Calculated properties

Task: estimate the GGA-PBEsol result for monoclinic TiGe₂O₆ [C2].
Answer: mean electron mass 1.32 m_e

Q: What does GGA-PBEsol give for rhombohedral Na₂HCl [R-3m] (under biaxial strain of -2.4% in the (0001) plane)?
A: The static permittivity is 8.0.

Task: estimate the PBE+U result for orthorhombic CrCuNa₂F₆ [Pnnm].
Answer: volume 14.0 Å³/atom

Task: estimate the r²SCAN result for tetragonal AlIn₃ [P4/mmm].
Answer: density of states within about 0.2 eV of the Fermi level 0.467 states/eV per atom and mean Fermi velocity 10.33 10⁵ m/s

Task: estimate the GGA-PBEsol result for rhombohedral FeAlBi₂O₆ [R3] (remark: not the ground state).
Answer: elastic constant C44 49.25 GPa, largest spin moment on one atom 3.950 μB, Poisson's ratio (Hill average) 0.309, longitudinal speed of sound in a polycrystal 4.865 km/s, transverse speed of sound in a polycrystal 2.559 km/s and elastic Debye temperature 375.0 K

Q: What does GGA-PBEsol give for hexagonal TaVC₂ [P-6] (under biaxial strain of -1.2% in the (11-20) plane)?
A: The calculated band gap is 0.00 eV.

Q: What does GGA-PBE give for a freestanding sheet of ZrHfSe₄ (uniaxial strain of -1.2% in the sheet plane, transverse to the shortest primitive vector) (remark: doubtful: the gap is so narrow that the bands may be inverted)?
A: The hole mass (harmonic mean over directions) is 0.163 m_e.

Task: estimate the rev-vdW-DF2 result for trigonal Al₂GaIn₃N₆ [P3m1] (+0.75% [1-100] uniaxial strain).
Answer: calculated smallest direct gap 0.357 eV